clean Cu(111) surface, P atom (bonded to 3 Cl, and to Cu of the surface) of intact adsorbed PCl3, coverage 1.14 per nm² / PBEsol ΔSCF on r²SCAN+rVV10 geometries (remark: not checked against measurements; at best metastable, as a reacted form is lower) / P 2p3/2 chemical shift from phosphorus bonded to 3 Cl in the free PCl3 molecule, vacuum-referenced by adding the adsorbate-free surface's work function: -2.57 eV